| compound | space group | case | observed | theory | calculated VBM–CBM gap [eV] |
|---|---|---|---|---|---|
| AlN (aluminum nitride) | F-43m | - | band gap 5.34 eV (zincblende) | PBE0 | 5.27 |
| In2TeP | Ama2 | - | - | DFT (LDA) | 0.00 |
| ordered Mo0.75W0.25S2 | Imm2 | - | - | PBE0 | 2.13 |
| BaMgC2O6 | R-3m | started as R32 | - | GW (G₀W₀@PBE) | 6.99 |